Q: What does r2SCAN give for NiAl in P4/mmm, tetragonal (in the unit cell of NiZn)?
A: The density of states within about 0.2 eV of the Fermi energy is 0.485 states/eV per atom, the Fermi-surface average of vF is 6.226 10⁵ m/s and the maximum atom-resolved spin moment is 0.000 μ_B.

Q: What does r2SCAN give for hcp Y?
A: The density of states within about 0.2 eV of the Fermi energy is 1.868 states/eV per atom, the G_Hill is 24.80 GPa, the VRH Young's modulus is 61.80 GPa, the second-order elastic constant C11 is 77.33 GPa, the second-order elastic constant C12 is 28.58 GPa and the second-order elastic constant C13 is 19.54 GPa.
Measurements on Y (P63/mmc) find a shear modulus of 25.6 GPa (298 K), a Young's modulus of 63 GPa (polycrystal, 298 K), a C11 of 77.9 GPa (hcp, single crystal, 300 K), a C12 of 28.5 GPa (hcp, single crystal, 350 K) and a C13 of 21 GPa.

Task: estimate the WC result for Nb2ZrTiN4 in P4mm, tetragonal (in the unit cell of Hf2ZrTiN4).
Answer: density of states within about 0.2 eV of the Fermi energy 0.452 states/eV per atom

Q: What does TPSS give for CdO in Fm-3m, cubic (remark: doubtful)?
A: The density of states within about 0.2 eV of the Fermi energy is 0.033 states/eV per atom.